formula & space group & system & method & remark & magnetic moment [μ_B/atom] & observed \\
\hline
hexagonal perovskite Ba3Cr2WO9 & - & - & PBE+U & - & 0.0 & - \\
La3FeAl2O9 & P4/mmm & -1.2% biaxial strain in the (001) plane & GGA-PBEsol & - & 0.2 & - \\
CoAgCu & P3m1 & - & optB88-vdW & - & 0.0 & - \\
MgCoO2 & #166 & under 2 GPa pressure & vdW-DF2 & - & 0.8 & - \\
Na4VFe3O8 & C2/m & - & PBE+U & - & 0.8 & - \\
VNbO4 & #14 & - & HSEsol & - & 0.3 & - \\
Th2FeS5 & #15 & ferromagnetic & rSCAN & - & 0.5 & - \\
rhombohedral BiFeO3 & R3c & -4.5% biaxial strain in the (0001) plane & GGA-PBE & not the ground state & 0.7 & BiFeO3 (perovskite): saturation moment per atom 0.01 μB (in a saturating field, 5 K, weak ferromagnetism of canted antiferromagnet, epitaxial film, SQUID magnetometry) \\